[HSE06] HfZrGeN (P6̄m2) (remark: doubtful: it includes the strain energy of another functional's geometry): formation energy = -1.2 eV/atom
[BLYP] ZrTa₃O₆ (R3̄) (remark: doubtful: it includes the strain energy of another functional's geometry): formation energy = -2.8 eV/atom
[r2SCAN] Zr2TiN (P63/mmc): formation energy = -0.9 eV/atom
[MS1] Lu₆WS₁₂ (R3̄) (remark: doubtful: it includes the strain energy of another functional's geometry): formation energy = -1.6 eV/atom
[AM05] BaPBiO₆ (P312): formation energy = -1.8 eV/atom
[r2SCAN] Ca₅Mg₃Si₄ (P4̄3m): formation energy = -0.4 eV/atom
[PET-OMAD-S+D3(BJ) (machine-learned potential)] Sc₂InYN₄ (Cmmm): formation energy = -1.5 eV/atom
[PBEsol] K₂PtC₂ (P3̄m1): formation energy = 0.0 eV/atom
[r2SCAN+rVV10] Ag₅In (P6̄2m): formation energy = 0.0 eV/atom
[PBEsol] Cs2KRbAgAuP2 (P1): formation energy = -0.4 eV/atom
[r2SCAN] GaSb (Pa-3): formation energy = -0.1 eV/atom; vs experimental value: GaSb (zincblende, F-43m): formation enthalpy -44 kJ/mol (298 K)
[PBEsol] GaAl₄N₃As₂ (R3m): formation energy = -0.7 eV/atom